Simulation summary

FePt3Ni4 [Immm], (010) surface, 5.6 Å film / HSE06 hybrid DFT / vacuum work function 4.6 eV
hexagonal Sc3Pd2In3(10-10) [No. 189], 19.2 Å film / HISS / vacuum work function 3.7 eV
tetragonal RaMnSbF(101) [No. 129], 8.2 Å film / HSE03 (remark: not the ground state; doubtful) / vacuum work function 1.8 eV
BaAu [Pnma], (100) surface, 8.3 Å film / HSE06 hybrid DFT / vacuum work function 2.0 eV
Pt4Pd4Bi [I4/mmm], (110) surface, 12.0 Å film / DFT (PBEsol) / vacuum work function 5.5 eV
cubic Mg6In2N(111) [No. 225], 10.2 Å film / r2SCAN meta-GGA / vacuum work function 3.8 eV
hexagonal RuAl6Si2(10-10) [No. 189], 17.5 Å film / DFT (PBEsol) / vacuum work function 3.9 eV
hexagonal InSn(11-20) [No. 187], 19.4 Å film / DFT (PBEsol) (remark: doubtful: the cells may differ in a second way, such as a distortion that only some of them made, so their differences needn't come from the stated change) / vacuum work function 4.0 eV
rhombohedral ordered Ta0.5Nb0.5C(11-20) [No. 160], 7.7 Å film / r2SCAN meta-GGA / vacuum work function 4.0 eV
monoclinic Ge11C(100) [No. 5], 8.1 Å film / r2SCAN meta-GGA / vacuum work function 4.6 eV
tetragonal MnCu4S5(100) [No. 82], 16.2 Å film / BEEF-vdW / vacuum work function 5.9 eV
YRu4Sn6 [I-42m], (001) surface, 4.9 Å film / r²SCAN+SOC / vacuum work function 4.6 eV
TiCu2Al4 [R3m], (11-20) surface, 5.6 Å film / r2SCAN meta-GGA / vacuum work function 4.0 eV
tetragonal Co3Si(100) [No. 139], 3.5 Å film / PBEsol+SOC / vacuum work function 4.8 eV
orthorhombic V5Al(100) [No. 65], 4.3 Å film / DFT-LDA / vacuum work function 5.1 eV
hexagonal VNiGa(11-20) [No. 194], 8.2 Å film / WC / vacuum work function 5.0 eV
Mn2Pt5Zn, thin (100)-oriented layer, about 8 Å thick ({110} on the underlying cubic axes), with V for the outermost Mn / DFT (PBEsol) / vacuum work function 4.6 eV
YAu4Sn [P4/mmm], (110) surface, 10.3 Å film / HSEsol / vacuum work function 4.2 eV
hexagonal ordered Hf0.5Ti0.5N(11-20) [No. 194], 4.6 Å film / r²SCAN+SOC / vacuum work function 3.3 eV
BaPd2Sb2, (100) film, about 7 Å thick, with Pt for the outermost Pd / HSE06 hybrid DFT (remark: doubtful) / vacuum work function 3.8 eV
hexagonal Sc3Ga4Ge2(10-10) [No. 189], 5.9 Å film / r2SCAN meta-GGA / vacuum work function 3.5 eV
tetragonal BaZnAlSi2(100) [No. 119], 6.7 Å film / r²SCAN+SOC / vacuum work function 3.4 eV
tetragonal Cr5Ir(110) [No. 123], 8.0 Å film / optB88-vdW (remark: doubtful) / vacuum work function 4.9 eV
orthorhombic ZrSnSe4 [No. 44], 2D sheet, 2 layers / rVV10 (remark: doubtful) / vacuum work function 5.6 eV